Computed values

| crystal | system | theory | remark | change in electron Schottky barrier height on polarization reversal (P away from minus toward the electrode) [eV] | effective charge-screening length l_eff [Å] |
|---|---|---|---|---|---|
| a shorted capacitor of polar (Pca21) Hf0.5Zr0.5O2 (001) between Mo(110) electrodes | 8 cation planes thick, ordered alloy, bcc Mo strained to fit the film, abrupt single-domain model, polarization counted from cubic fluorite, with W in place of all the outermost cations and 1 O added for each outermost cation at its top interface, at the bottom electrode | r2SCAN+rVV10 | this method missed its lab check; includes any change in the interface's bonding | 0.16 | 0.015 |